{"formula": "Rb2CdSnCl6", "sg": "R-3", "xc": "GGA-PBEsol", "relative permittivity εr (electronic contribution, averaged over directions)": 3.849, "directionally averaged long-wavelength refractive index": 1.962}
{"formula": "K2Li2ZrSe4", "sg": "C222", "xc": "r²SCAN", "relative permittivity εr (electronic contribution, averaged over directions)": 3.839, "directionally averaged long-wavelength refractive index": 1.959}
{"formula": "K5AuIBr3", "sg": "No. 8", "xc": "GGA-PBEsol", "relative permittivity εr (electronic contribution, averaged over directions)": 2.945, "directionally averaged long-wavelength refractive index": 1.716}
{"formula": "BaPdO3", "sg": "No. 186", "xc": "r²SCAN", "relative permittivity εr (electronic contribution, averaged over directions)": 5.291, "directionally averaged long-wavelength refractive index": 2.300}
{"formula": "BaLaNaS3", "sg": "Cmcm", "xc": "GGA-PBEsol", "relative permittivity εr (electronic contribution, averaged over directions)": 5.560, "directionally averaged long-wavelength refractive index": 2.358}
{"formula": "NaLuBi2O6", "sg": "No. 146", "xc": "LDA", "remark": "doubtful", "relative permittivity εr (electronic contribution, averaged over directions)": 6.676, "directionally averaged long-wavelength refractive index": 2.584}
{"formula": "RbTlS", "sg": "P3m1", "xc": "GGA-PBEsol", "relative permittivity εr (electronic contribution, averaged over directions)": 5.735, "directionally averaged long-wavelength refractive index": 2.395}
{"formula": "BaSrH2N2", "sg": "Amm2", "xc": "r²SCAN", "relative permittivity εr (electronic contribution, averaged over directions)": 4.157, "directionally averaged long-wavelength refractive index": 2.039}
{"formula": "CsZnSbCl6", "sg": "No. 149", "xc": "GGA-PBEsol", "relative permittivity εr (electronic contribution, averaged over directions)": 3.205, "directionally averaged long-wavelength refractive index": 1.790, "optical anisotropy Δn (ne − no)": -0.210}
{"formula": "Sn2AuI7", "sg": "No. 2", "xc": "r²SCAN", "remark": "doubtful", "relative permittivity εr (electronic contribution, averaged over directions)": 7.613, "directionally averaged long-wavelength refractive index": 2.759}
{"formula": "RbKAuSb", "sg": "No. 11", "case": "fixed RbKAuAs cell", "xc": "GGA-PBEsol", "remark": "doubtful", "relative permittivity εr (electronic contribution, averaged over directions)": 8.465, "directionally averaged long-wavelength refractive index": 2.909}
{"formula": "Ag2VPO6", "sg": "No. 12", "case": "+2% equibiaxial strain in (010)", "xc": "r²SCAN", "relative permittivity εr (electronic contribution, averaged over directions)": 4.436, "directionally averaged long-wavelength refractive index": 2.106}
{"formula": "MgLu2GeO6", "sg": "No. 146", "case": "fixed MgIn2GeO6 cell", "xc": "r2SCAN+D3(BJ)-ATM", "relative permittivity εr (electronic contribution, averaged over directions)": 3.821, "directionally averaged long-wavelength refractive index": 1.955, "optical anisotropy Δn (ne − no)": -0.029}
{"formula": "CaV2O6", "sg": "No. 12", "xc": "r²SCAN", "relative permittivity εr (electronic contribution, averaged over directions)": 3.742, "directionally averaged long-wavelength refractive index": 1.935}
{"formula": "LaZrNO2", "sg": "No. 24", "xc": "r2SCAN+D3(BJ)", "relative permittivity εr (electronic contribution, averaged over directions)": 6.010, "directionally averaged long-wavelength refractive index": 2.452}
{"formula": "Li2AgPSe3S", "sg": "No. 8", "xc": "GGA-PBEsol", "relative permittivity εr (electronic contribution, averaged over directions)": 6.885, "directionally averaged long-wavelength refractive index": 2.624}
{"formula": "Cs2ScAlTe4", "sg": "C2", "xc": "r²SCAN", "relative permittivity εr (electronic contribution, averaged over directions)": 4.325, "directionally averaged long-wavelength refractive index": 2.080}
{"formula": "Na2Li2SSe", "sg": "No. 99", "xc": "GGA-PBEsol", "relative permittivity εr (electronic contribution, averaged over directions)": 4.279, "directionally averaged long-wavelength refractive index": 2.069, "optical anisotropy Δn (ne − no)": -0.028}
{"formula": "Be4S3O", "sg": "No. 215", "xc": "r2SCAN+D4", "relative permittivity εr (electronic contribution, averaged over directions)": 4.820, "directionally averaged long-wavelength refractive index": 2.195, "optical anisotropy Δn (ne − no)": 0.000}
{"formula": "Ba3SrO4", "sg": "Pm-3m", "xc": "GGA-PBEsol", "relative permittivity εr (electronic contribution, averaged over directions)": 4.189, "directionally averaged long-wavelength refractive index": 2.047, "optical anisotropy Δn (ne − no)": 0.000}
{"formula": "Ba4N2FI", "sg": "R-3m", "xc": "GGA-PBEsol", "remark": "doubtful", "relative permittivity εr (electronic contribution, averaged over directions)": 5.899, "directionally averaged long-wavelength refractive index": 2.429}
{"formula": "Mg4GeSe3S2", "sg": "No. 8", "xc": "EV93", "relative permittivity εr (electronic contribution, averaged over directions)": 10.57, "directionally averaged long-wavelength refractive index": 3.251}
{"formula": "K2CdGeTe4", "sg": "I-4", "xc": "GGA-PBEsol", "remark": "doubtful", "relative permittivity εr (electronic contribution, averaged over directions)": 7.149, "directionally averaged long-wavelength refractive index": 2.674}
{"formula": "CsKBe2Br6", "sg": "No. 8", "case": "+1.5% equibiaxial strain in (100)", "xc": "GGA-PBEsol", "relative permittivity εr (electronic contribution, averaged over directions)": 2.935, "directionally averaged long-wavelength refractive index": 1.713}
{"formula": "AcLu3O6", "sg": "Cm", "xc": "GGA-PBEsol", "relative permittivity εr (electronic contribution, averaged over directions)": 4.653, "directionally averaged long-wavelength refractive index": 2.157}
{"formula": "CaAu2GeS2Se2", "sg": "No. 5", "xc": "GGA-PBEsol", "remark": "doubtful", "relative permittivity εr (electronic contribution, averaged over directions)": 7.898, "directionally averaged long-wavelength refractive index": 2.810}
{"formula": "Cs3Rb2AgSb2", "sg": "No. 166", "xc": "N12", "remark": "doubtful", "relative permittivity εr (electronic contribution, averaged over directions)": 7.624, "directionally averaged long-wavelength refractive index": 2.761}
{"formula": "Al3GaO4", "sg": "C2", "xc": "LDA", "relative permittivity εr (electronic contribution, averaged over directions)": 4.446, "directionally averaged long-wavelength refractive index": 2.108}
{"formula": "Ga2Sc2AlN5", "sg": "No. 160", "xc": "r2SCAN+D3(BJ)-ATM", "relative permittivity εr (electronic contribution, averaged over directions)": 7.882, "directionally averaged long-wavelength refractive index": 2.807}
{"formula": "Cd2MgS2Te", "sg": "No. 44", "xc": "GGA-PBEsol", "remark": "doubtful", "relative permittivity εr (electronic contribution, averaged over directions)": 6.238, "directionally averaged long-wavelength refractive index": 2.498}
{"formula": "Mg2Zn3STe4", "sg": "No. 160", "case": "+0.5% equibiaxial strain in (11-20)", "xc": "GGA-PBEsol", "remark": "doubtful", "relative permittivity εr (electronic contribution, averaged over directions)": 7.334, "directionally averaged long-wavelength refractive index": 2.708}
{"formula": "SrSnO3", "sg": "No. 63", "xc": "r2SCAN+D3(BJ)-ATM", "relative permittivity εr (electronic contribution, averaged over directions)": 3.938, "directionally averaged long-wavelength refractive index": 1.984}